Calculated properties

antipolar orthorhombic hafnium dioxide | DFT-LDA (remark: doubtful: it includes the strain energy of another functional's geometry) | E − E(P21/c): 9.32 meV per atom